Computed values

Crystal  System  Method  Remark  Mo 3d5/2 BE (vs. EF, one-point calibration to experiment) [eV]  Mo 3d5/2 binding energy shift relative to the substrate peak [eV]  Mo 3d5/2 initial-state shift vs. the substrate line [eV]  Mo 3d5/2 final-state shift vs. the substrate line [eV]
clean (110) surface of molybdenum  surface Mo atom (bonded to 10 Mo, and to B of the adsorbate; level with the adsorbate-free surface's top heavy atom) beside the adsorbed product of the step BH3 → BH2* + H*, areal coverage of 0.89 per square nanometer  r²SCAN ΔSCF on r²SCAN+rVV10 geometries  its lab check passed, but had no case like this; the product may have lower forms  227.74  -0.16  -0.02  -0.14